First-principles data

Task: estimate the harmonic transition-state theory on r2SCAN+rVV10//rev-vdW-DF2 result for the reaction SiBrCH3* → SiCH3* + Br* on Si-terminated C49-TiSi2(021) (axes a < c < b) (remark: the same calculation in rev-vdW-DF2 missed its lab check on barriers; the saddle is mainly another motion than the bond's breaking).
Answer: decadic logarithm of the forward rate coefficient in s⁻¹ at 200 °C 7.4, decadic logarithm of the forward rate coefficient in s⁻¹ at 300 °C 8.2, decadic logarithm of the forward rate coefficient in s⁻¹ at 400 °C 8.8 and base-10 logarithm of the per-site reverse rate constant in s⁻¹ at 300 °C and unit coverages 1.7

Q: What does HSE06 on r2SCAN+rVV10 geometries give for the (11-20) 180° domain wall in R3c LiNb0.750Ta0.250O3 (the Y wall, one random arrangement of 220 sites) (remark: not checked against measurements)?
A: The domain wall formation energy (DWE) is 150 mJ/m² and the mean ΔE_DW,mig (flat wall, single step) is 33 mJ/m².

Q: What does r2SCAN give for the Ti-terminated C49 TiSi2(010) / 4 atomic planes of hcp Ru(0001) / Ti-terminated C49 TiSi2(010) junction (listed from the bottom up, matched at 6:12:6 surface cells, strained by up to 2.4%, each crystal's close-packed rows turned from the last one's by 13° then 13°) (remark: an idealized interface)?
A: The interlayer spacing (between the Ru and the upper TiSi2) is 2.15 Å, the shortest distance from Ru atoms in the ruthenium layer to Si atoms in the upper TiSi2 is 2.42 Å and the shortest distance from Ru atoms in the ruthenium layer to Ti atoms in the upper TiSi2 is 2.42 Å.

Q: What does r2SCAN-D4/SMD//B3LYP-D4 with no outer waters give for the aqueous conversion of [CuBr(H2O)4]⁺ (square pyramidal, doublet) to [CuBr(H2O)3]⁺ (square planar, doublet) (balanced by liquid water) (remark: not checked against measurements)?
A: The standard Gibbs free energy change at 25 °C is 17.2 kJ/mol.

Q: What does LDA on r2SCAN geometries give for the (10-10) Holt-type IDB in hexagonal indium(III) phosphide (InP) in P63mc, hexagonal (after sliding sideways from the ideal structure) (remark: not checked against measurements)?
A: The planar fault energy is 382 mJ/m².

Task: estimate the r2SCAN + transition-state theory result for oxygen vacancy in amorphous indium–gallium–zinc oxide (In:Ga:Zn atomic ratio 3:1:2) (168-atom sample no. 3) (remark: a learned potential made the glass; not checked against measurements; corrected for the glass's own relaxation).
Answer: E_a(D) of the defect (q = +2, 100–400 °C) 1.28 eV and Arrhenius pre-exponential of the diffusivity as log10(D_0 in cm²/s), q = +2, T = 100–400 °C -1.4

Task: estimate the r2SCAN+rVV10 result for the reaction [C6H4N3]* + HfCl4 → Cl* + [C6H4N3]HfCl3 at a full inhibitor layer of benzotriazole (bound by benzotriazole + NH2* → C6H4N3* + NH3; 3.4 per nm²) on amorphous Si3N4 surface with 4.3 NH2 nm⁻² and 4.3 NH nm⁻² (1.16 nm² cell) (remark: not checked against measurements; its edge-sharing tetrahedra may be unusually reactive; one patch of a glass that a learned potential made; the slab has a lower form).
Answer: transition-state energy referenced to the reactants at infinite separation 1.25 eV, activation energy from the adsorbed state 1.90 eV, energy of the adsorbed products relative to the separated reactants -0.24 eV and reaction energy between isolated reactants and isolated products 0.28 eV

Task: estimate the a collision-limit estimate on ωB97M(2)//PBE0-D3(BJ) result for the gas-phase reaction Sc(SMe)3 → Sc(SMe)2 + SMe (remark: not checked against measurements).
Answer: upper-limit estimate of log10(k_∞ / s⁻¹) at T = 200 °C -21.9, upper-limit estimate of log10(k_∞ / s⁻¹) at T = 300 °C -14.9 and upper-limit estimate of log10(k_∞ / s⁻¹) at T = 400 °C -9.9

Q: What does ωB97M-V//ωB97X-D3(BJ) give for the MoCl⁺ + NH2 dissociation channel of isolated MoCl(NH2)⁺ (remark: not checked against measurements)?
A: The dissociation energy D_0 is 3.68 eV.

Q: What does RPBE//r2SCAN+rVV10 give for the reaction Hf(NMe2)4 → Hf(NMe2)3* + NMe2* (dissociative adsorption) on bare monoclinic ZrO2(-111) (1.33 nm² cell) (remark: not checked against measurements)?
A: The adsorption energy before reaction (negative if bound) is 0.00 eV, the E_rxn (product vs. separated reactants) is 0.42 eV and the reaction energy at the most stable site found, from separated reactants to product is -0.40 eV.

Q: What does r2SCAN + harmonic transition-state theory give for a Si dangling bond (backed by three Si, a centre of the Pb family) near the interface of Si2N2O/Si(001) (0.8 Å into the Si from interface 1, total charge 0, reaction: Si-H + H′2 → Si-H′ + HH′) (remark: one path at one site in one model; only H's modes are counted; no tunnelling; the same calculation in HSE06 missed its lab check)?
A: The forward kinetic isotope effect, k_H/k_D, at 125 °C is 2.7, the forward kinetic isotope effect, k_H/k_D, at 400 °C is 2.3, the k_r,H/k_r,D at 125 °C is 2.6 and the k_r,H/k_r,D at 400 °C is 2.2.

Task: estimate the PBEsol on r2SCAN+rVV10 geometries result for a slab model of the antipolar orthorhombic Pbca Hf0.5Zr0.5O2 (010) surface (free-standing, 4 cation layers) (indexed on a 10.0 × 5.2 × 5.1 Å cell, Hf and Zr in alternate planes, bare) (remark: not checked against measurements).
Answer: γ_surf (mean of both faces) 1.65 J/m^2, relative energy with the bulk monoclinic (P21/c) phase set to zero 694.3 meV per cation, parent bulk phase energy with the monoclinic (P21/c) bulk set to zero 40.9 meV per cation and vacuum-level difference ΔE_vac between the two sides (absolute value) 0.00 eV

Task: estimate the HSE06 result for extra H atom at an interstitial site near the amorphous HfO2/amorphous SiO2 interface (0.4 Å into the amorphous SiO2 from interface 2, bonded to 1 O at charge +1, bonded to 1 Si at charge -1, Fermi level at the VBM of amorphous HfO2, against H2 molecules) (remark: one site in one model; not converged with the cell's size; its depth differs with its charge; not checked against measurements).
Answer: formation energy of the defect with charge q = -1 4.05 eV

Task: estimate the RPBE result for a single Ru adatom on the W(110) surface alloy with 25 at.% Ta in the outermost layer (remark: the same calculation in r2SCAN+rVV10 missed its lab check on metal adatoms; the added element's arrangement is assumed).
Answer: adatom adsorption energy E_ads (gas-phase atom as zero, negative if bound) -6.266 eV

Task: estimate the HSE06 + Boltzmann transport with a constant mean free path result for NaCl-type tin arsenide (r2SCAN structure) (remark: not checked against measurements).
Answer: transverse orbital magnetoresistance Δρ/ρ at Bλ = 100 T nm (averaged over three axes) 0.24 %, transverse orbital magnetoresistance Δρ/ρ at Bλ = 1000 T nm (averaged over three axes) 9.1 %, longitudinal orbital MR ratio [ρ(B) − ρ(0)]/ρ(0) at Bℓ = 100 T nm, three-axis mean 0.061 % and longitudinal orbital MR ratio [ρ(B) − ρ(0)]/ρ(0) at Bℓ = 1000 T nm, three-axis mean 3.5 %

Q: What does harmonic transition-state theory on optB88-vdW//rev-vdW-DF2 give for the CH3OH* + Cl* → CH3O* + HCl* step on the (111) surface of Rh (remark: the same calculation in rev-vdW-DF2 missed its lab check on barriers; only an estimate, as no saddle converged)?
A: The log10 of the forward reaction rate per site in s⁻¹ at unit coverages and 200 °C is -1.0, the log10 of the forward reaction rate per site in s⁻¹ at unit coverages and 300 °C is 1.5, the log10 of the forward reaction rate per site in s⁻¹ at unit coverages and 400 °C is 3.3 and the base-10 logarithm of the per-site reverse rate constant in s⁻¹ at 300 °C and unit coverages is 10.6.

Task: estimate the PBE0-D3(BJ) result for gaseous SiCl3(OAc).
Answer: total dipole moment 2.51 D, HOMO energy level -8.63 eV, calculated ε_LUMO − ε_HOMO 8.02 eV, E_ZPVE 151.7 kJ/mol, standard molar entropy S°_m(298 K) 419 J/(mol K) and harmonic vibrational frequency of the most intense IR band 1245 cm-1

Q: What does r2SCAN+rVV10 give for the removal of one surface atom as NiCl2(g) on Cl-covered NiAl(110) at a coverage of 17.3 Cl atoms/nm², starting from the clean surface (0.92 nm² cell) (remark: not checked against measurements; a rebuilt layer, which a real surface needn't reach; an upper bound)?
A: The ΔE_removal at the most favorable site found, with any ligands drawn from the surface is 3.37 eV.

Q: What does rev-vdW-DF2 give for the SiC adsorbate on the Co/Si-terminated CoSi(100) facet?
A: The q_Bader(ads) is -1.32 e, the work function change upon adsorption at one adsorbate per 1.17 nm² is 0.02 eV and the highest harmonic wavenumber of the adsorbate is 828 cm-1.

Task: estimate the r2SCAN+rVV10 result for the reaction O-MoCl4* + AlHMe2 → O-MoHCl3* + AlMe2Cl (ligand swap with a co-reactant; following O-H* + MoCl5 → O-MoCl4* + HCl; the grafted Mo is bonded to one O of the surface) on α-cristobalite SiO2(101) surface with a single-silanol density of 4.9 nm⁻² (1.63 nm² cell).
Answer: r(Mo-H), bond formed, in the product geometry 1.67 Å

Task: estimate the r2SCAN + transition-state theory with a kT/h prefactor result for nitrogen vacancy near the interface of (0001)-oriented GaN with Al2O3 (1.5 Å into the GaN from interface 1, the Ga face, (0001), of GaN against Al2O3, total charge +1, reaction: the N vacancy + H2 → 2 H on its cations) (remark: one path at one site in one model; not checked against measurements).
Answer: log10 of the ZPE-corrected forward rate constant in s⁻¹ at 125 °C 3.8, log10 of the ZPE-corrected forward rate constant in s⁻¹ at 400 °C 7.7, log10 of the backward rate constant in s⁻¹, including ZPE correction, at 125 °C -9.3 and log10 of the backward rate constant in s⁻¹, including ZPE correction, at 400 °C 0.0

Task: estimate the LDA result for rs-MgO (16-f.u. supercell, 8 Mg replaced with Ca) (one quasi-random cell, stress-free, space group P1, pseudocubic axes a ≤ b ≤ c) (remark: the same calculation in PBEsol on the r2SCAN+rVV10 structure missed its lab check).
Answer: high-frequency dielectric constant along a 3.62, clamped-ion permittivity along the b axis 3.63 and high-frequency dielectric constant along c 3.63

Task: estimate the RPBE + a Boltzmann size-effect model result for hexagonal Au5Sr in P6/mmm, hexagonal (averaged over orientations, single crystal with fully diffuse surfaces) (remark: not checked against measurements; its bulk resistivity comes from a calculation that missed its lab check).
Answer: film resistivity ρ at t = 5 nm, T = 295 K 32.3 μΩ cm, film resistivity ρ at t = 10 nm, T = 295 K 25.2 μΩ cm, film resistivity ρ at t = 20 nm, T = 295 K 21.5 μΩ cm and film resistivity ρ at t = 50 nm, T = 295 K 19.3 μΩ cm

Task: estimate the HSE06 on r2SCAN geometries result for an O atom (neighbours Ga at 1.81 Å (which has 4 O), In at 2.14 Å (6 O), In at 2.16 Å (4 O); 2.74 Å from the defect) at an O vacancy holding two H (charge 0; as two H on metals; the missing O was bonded to 2 In, 1 Ga and 1 Zn; nearest metals Zn at 1.9 Å, Ga at 2.1 Å, In at 2.5 Å, In at 3.1 Å and In at 3.6 Å) in amorphous 3:2:1 indium-gallium-zinc oxide (remark: such values missed their lab check; a learned potential made the glass).
Answer: ¹⁷O quadrupole coupling constant (C_Q) 4.99 MHz and EFG asymmetry parameter η 0.38

Task: estimate the LAK + Boltzmann transport with a constant mean free path result for tetragonal AgLi in I41/amd, tetragonal (r2SCAN structure) (remark: not checked against measurements; the lattice has imaginary phonons at 295 K in one or more functionals).
Answer: transverse orbital magnetoresistance Δρ/ρ at Bλ = 100 T nm (averaged over three axes) 0.93 %, transverse orbital magnetoresistance Δρ/ρ at Bλ = 1000 T nm (averaged over three axes) 26 %, longitudinal orbital MR ratio [ρ(B) − ρ(0)]/ρ(0) at Bℓ = 100 T nm, three-axis mean 0.51 % and longitudinal orbital MR ratio [ρ(B) − ρ(0)]/ρ(0) at Bℓ = 1000 T nm, three-axis mean 17 %

Task: estimate the r2SCAN result for rhodium vacancy diffusion along the Σ3(111)[1-10] STGB in CsCl-structured RhAl (remark: not checked against measurements).
Answer: diffusion barrier along [1-10] 2.12 eV, diffusion barrier along [11-2] 2.12 eV, lowest activation energy for migration along the boundary minus that in the bulk -1.52 eV and migration barrier in the easiest direction minus the bulk's, plus the segregation energy -1.74 eV

Q: What does PBEsol give for Y on Au's site in Au in Fm-3m (remark: this method missed its lab check)?
A: The relaxation volume is 7.8 Å^3, the rate of change of formation energy with (111) in-plane biaxial tensile strain is -53 meV/% and the formation energy change per unit tensile strain under [100] uniaxial stress is -6 meV/%.

Task: estimate the transition-state theory on r2SCAN+rVV10 (no better than guessing on published processes) result for the initial uptake of (benzene)(1,3-cyclohexadiene)ruthenium after the inhibitor acetylacetone (enol) (100 Pa; a full layer wherever it stays) on bare TiN(100) vs. a-SiO2, σ(OH) = 4.1 nm⁻² (precursor at 10 Pa) (remark: this method missed its lab check on sticking probabilities; first steps on ideal surfaces, not a film's selectivity; one patch of a glass that a learned potential made; the limits are for a further step that takes 1 s or no time; the slab has a lower form; this approach missed its lab check on selectivity; uptake on SiO2 may be too low; uptake on TiN(100) may be too low).
Answer: lower end of the estimated range of log10 of the TiN(100) versus SiO2 uptake-rate ratio at 150 °C -60.9, lower end of the estimated range of log10 of the TiN(100) versus SiO2 uptake-rate ratio at 250 °C -49.2, lower end of the estimated range of log10 of the TiN(100) versus SiO2 uptake-rate ratio at 350 °C -41.2, upper limit of lg(R_TiN(100)/R_SiO2) at T = 150 °C -58.2, upper limit of lg(R_TiN(100)/R_SiO2) at T = 250 °C -44.4 and upper limit of lg(R_TiN(100)/R_SiO2) at T = 350 °C -35.0

Q: What does r2SCAN+rVV10//rev-vdW-DF2 give for SiHCl2* → SiHCl* + Cl* on the Si-terminated CoSi2(111) surface (remark: the same calculation in rev-vdW-DF2 missed its lab check)?
A: The forward barrier E_a,fwd, referenced to the adsorbed reactant is 0.17 eV.

Q: What does optB88-vdW//rev-vdW-DF2 give for CH3CH2CH2* -> CH3CHCH2* + H* on IrSi(011) with Si termination, in the b < a < c setting (remark: the same calculation in rev-vdW-DF2 missed its lab check)?
A: The forward barrier E_a,fwd, referenced to the adsorbed reactant is 1.11 eV.

Task: estimate the optB88-vdW//rev-vdW-DF2 result for breakdown of Co(CO)3(NO) already adsorbed on Al/Co-terminated CoAl(110) into Co(CO)3* and NO* (remark: this method puts whole depositions too far uphill).
Answer: ΔE_rxn (species adsorbed separately) -0.71 eV

Q: What does r2SCAN+rVV10 on rev-vdW-DF2 geometries give for an ordered monolayer of the phosphonic acid C8H19O3P (R-PO(OH)2 → RPO3* + H2, R = octyl) on clean Cu(100) (3.94 molecules per nm², 1 per cell) (remark: not checked against measurements)?
A: The reaction energy per molecule relative to the uncoated surface and gas-phase molecules (negative = favorable) is -2.29 eV and the φ (uncoated substrate) is 4.66 eV.